Crystal & Symmetry & Method & Result \\
\hline
tetragonal NiRh$_4$Ir$_4$ intermetallic & I4/mmm & DFT (r2SCAN) & Ni 3d orbital occupancy per atom 8.7; DOS-weighted average of E − E$_F$ over occupied Ni 3d states -2.14 eV; Rh 4d orbital occupancy per atom 8.2; DOS-weighted average of E − E$_F$ over occupied Rh 4d states -3.27 eV; Ir 5d orbital occupancy per atom 7.8; DOS-weighted average of E − E$_F$ over occupied Ir 5d states -3.89 eV \\
SrSnO3 & P21/m & DFT (r2SCAN) & E$_{form}$ -2.3 eV/atom \\